Compound  Case  Method  Remark  Shortest bond from adsorbate N to surface Mo [Å]  Longest N-H bond length within the adsorbate [Å]
NH3/Mo(110) with 1.7 acac nm⁻² preadsorbed  1.75 nm² cell, acac: acetylacetonate  rev-vdW-DF2  the search may have missed a lower arrangement of the layer  2.29  1.03